Simulation summary

FeCoB2 (Pmn2_1), (010)-plane biaxial strain: -1% by revPBE -> density of states within about 0.2 eV of the Fermi level 0.562 states/eV per atom, spin polarisation near the Fermi level -64.12 %, largest spin moment on one atom 1.300 μB, energy relative to the unstrained cell 1.994 meV/atom, mean in-plane stress, positive in tension -4.206 GPa
WMoO6 (P4/mmm), P = 8 GPa by GGA-PBEsol (remark: doubtful) -> density of states within about 0.2 eV of the Fermi level 0.075 states/eV per atom
Sn2Ge2C (Cm) by GGA-PBE (remark: doubtful) -> density of states within about 0.2 eV of the Fermi level 0.101 states/eV per atom
Li2CuN (P3m1), under uniaxial strain of +1.5% in the [11-20] direction by GGA-PBEsol -> density of states within about 0.2 eV of the Fermi level 0.100 states/eV per atom, energy relative to the unstrained cell 0.532 meV/atom, uniaxial stress, positive in tension 1.373 GPa
SrAl2Si2 (P-3m1) by GGA-PBEsol -> density of states within about 0.2 eV of the Fermi level 0.149 states/eV per atom, Drude plasma energy (in the basal plane) 2.291 eV, resistivity times mean free path, ρλ (mean over directions) 60.61 10⁻¹⁶ Ω m², resistivity times mean free path, ρλ (in the basal plane) 49.59 10⁻¹⁶ Ω m²
Li2AgSn2 (I4_1/amd) by revTPSS -> density of states within about 0.2 eV of the Fermi level 0.239 states/eV per atom
CsK3 (Fm-3m) by PW91 -> density of states within about 0.2 eV of the Fermi level 0.925 states/eV per atom
Ca2ZrFeO6 (Fm-3m), on the lattice of Ba2ZrFeO6 by GGA-PBE (remark: doubtful) -> density of states within about 0.2 eV of the Fermi level 0.216 states/eV per atom, spin polarisation near the Fermi level 58.02 %
delafossite PtCoO2, under uniaxial strain of +3% in the [0001] direction by GGA-PBE (remark: doubtful) -> density of states within about 0.2 eV of the Fermi level 0.229 states/eV per atom
HfNb2CN2 (P3m1), +2% biaxial strain in the (11-20) plane, other dimensions held by r²SCAN -> density of states within about 0.2 eV of the Fermi level 0.440 states/eV per atom, energy relative to the unstrained cell 18.27 meV/atom, mean in-plane stress, positive in tension 12.61 GPa
PbSi2CGe2 (Imm2), same cell size and shape as SnSi2CGe2 by GGA-PBEsol -> density of states within about 0.2 eV of the Fermi level 0.033 states/eV per atom
TiSSe, atomically thin sheet, same cell size and shape as MoSSe by GGA-PBE -> density of states within about 0.2 eV of the Fermi level 0.398 states/eV per atom
MnCo (P-6m2), same cell size and shape as TiCo by DFT-LDA -> density of states within about 0.2 eV of the Fermi level 1.806 states/eV per atom, mean Fermi velocity 1.743 10⁵ m/s, spin polarisation near the Fermi level 8.86 %, largest spin moment on one atom 2.471 μB
Li2Ca4AgCd (R-3m) by GGA-PBE -> density of states within about 0.2 eV of the Fermi level 0.909 states/eV per atom, shear modulus (Hill average) 14.11 GPa, Young's modulus (Hill average) 36.01 GPa, elastic constant C11 47.80 GPa, elastic constant C12 17.71 GPa, elastic constant C13 14.95 GPa
SiC (P-6m2) by GFN1-xTB (tight binding) -> density of states within about 0.2 eV of the Fermi level 0.405 states/eV per atom, mean Fermi velocity 5.684 10⁵ m/s, energy relative to the R3m structure 1355 meV/atom
CsCl-type ZrRh by MS2 -> density of states within about 0.2 eV of the Fermi level 0.969 states/eV per atom, mean Fermi velocity 5.398 10⁵ m/s